| Compound | Space group | Functional | Magnetic moment [μB per atom] |
|---|---|---|---|
| Se$_{8}$S$_{2}$Cl$_{4}$ | #1 | r2SCAN+rVV10 | 0.00 |